Simulation summary

Within DFT (PBEsol), AlCu7 (I4/mmm, no. 139) is found to have a N(E) within ~0.2 eV of EF of 0.291 states/eV per atom.
Within r2SCAN meta-GGA, Cd5S3SeTe (R3m, no. 160) (at 2 GPa) is found to have a N(E) within ~0.2 eV of EF of 0.108 states/eV per atom.
VFeSc2O6 (R3, no. 146) was studied in r2SCAN meta-GGA (remark: doubtful), where its N(E) within ~0.2 eV of EF equals 0.653 states/eV per atom and its spin polarization near EF equals 22.65 %.
V2ZnS6 (C2/m, no. 12) was studied in r2SCAN+D3(BJ) (remark: doubtful), where its N(E) within ~0.2 eV of EF equals 0.483 states/eV per atom.